Formula, Space group, System, Functional, Result
Eu3TiPt4, P4/mmm, -, PBEsol, magnetic moment 2.6 μB/atom
ZrCo2Ge3, I4/mmm, -3% biaxial strain in the (001) plane, PBEsol+DMFT, long-time d-shell moment in the paramagnet (maximum over sites) 0.132 μB; instantaneous d-shell moment (maximum over sites) 1.403 μB; mass enhancement factor 1.183